Computed values

Crystal & Symmetry & Case & Method & Remark & Result \\
\hline
β-Si$_3$N$_4$ & P6$_3$/m & Zr at the Si position, charge state -1, total spin 1/2, point group approx. Cs & DD-PBE0 on HSE06 geometries & - & integrated spin density summed over all N sites 0.27 electrons; integrated spin density summed over all Si sites 0.24 electrons; integrated spin density summed over all Zr sites 0.49 electrons \\
wurtzite ZnO & P63mc & N on O's site next to N on O's site, charge -1, spin 1/2, about Cs symmetry & DD-PBE0 on HSE06 geometries & - & integrated spin density summed over all N sites 0.79 electrons; integrated spin density summed over all O sites 0.08 electrons; integrated spin density summed over all Zn sites 0.13 electrons \\
anatase TiO$_2$ & I4$_1$/amd & N at the O position, net charge 0, spin state S = 1/2, defect symmetry ~C2v & PBEsol on HSE06 geometries & this charge is never the stable one & integrated spin density summed over all N sites 0.72 electrons; integrated spin density summed over all O sites 0.30 electrons; integrated spin density summed over all Ti sites -0.02 electrons \\
sinoite (Si$_2$N$_2$O) & - & O vacancy, defect charge -1, electron spin 1/2, point symmetry ~C1 & DD-PBE0 on HSE06 geometries & - & integrated spin density summed over all N sites 0.26 electrons; integrated spin density summed over all O sites 0.07 electrons; integrated spin density summed over all Si sites 0.68 electrons \\